First-principles data

r2SCAN+rVV10 predicts that CsInBiH (P3m1) has an ab-plane effective electron mass of 0.031 mₑ and an electron effective mass along c of 0.61 mₑ.